rhombohedral MgSnGe2O6 [R3, #146]
functional: rVV10
m_h* (harmonic average over directions): 0.637 m₀
G_H: 41.88 GPa
Hill-averaged Young's modulus: 103.1 GPa
elastic tensor component C11: 233.7 GPa
elastic tensor component C12: 77.48 GPa

CuInSTe [I212121]
functional: r2SCAN meta-GGA
remark: doubtful: the gap is so narrow that the bands may be inverted
m_h* (harmonic average over directions): 0.127 m₀

hexagonal LiSrAs [P-6m2, #187]
functional: PBEsol+D3
remark: doubtful
m_h* (harmonic average over directions): 0.502 m₀

LiCuInAlSe4 [I-4]
functional: PBEsol+D3
m_h* (harmonic average over directions): 0.492 m₀
energy of mixing ΔE_mix (reference states: Cu2InAlSe4 and Li2InAlSe4, both in space group I-4): 5.261 meV atom⁻¹